{"compound": "Hf₂CN", "space_group": "P4/mmm", "system": "3 + 3 superlattice", "method": "DFT-PBE", "crystal density [g/cm3]": 13.12, "mean NN distance [Å]": 2.262, "cell length a [Å]": 3.246, "length of lattice vector c [Å]": 13.80, "average nearest-neighbor distance around N (CN = 6) [Å]": 2.301, "average nearest-neighbor distance around C (CN = 6) [Å]": 2.294}
{"compound": "HfZrCN", "space_group": "P3m1", "system": "1 + 1 superlattice", "method": "DFT-PBEsol", "calculated band-gap energy [eV]": 0.0}